GAM predicts that Ba2CoNiSb2 [P-6m2] has a net magnetization of 0.35 μB per atom.